We ran GLLB-SC on monoclinic BeCd3S2Te2 (Pm, #6) (-0.75% biaxial strain parallel to (001)) and found that its theoretical electronic band gap is 1.06 eV. We ran PBEsol on Fe6IrGa (R-3m) and found that its formation energy is -0.05 eV/atom. When monoclinic Pt7Co6Fe (C2/m, #12) is calculated with LDA, the average DOS within approximately ±0.4 eV of the Fermi level is 1.242 states/eV per atom, the near-EF spin polarization is -41.84 % and the largest atomic spin magnetic moment is 2.812 Bohr magnetons. When monoclinic Ca2GeF8 (C2/m, #12) is calculated with PET-MAD-S 1.6 (machine-learned potential) (remark: without LO-TO splitting), the highest Γ-point phonon frequency is 681 cm⁻¹.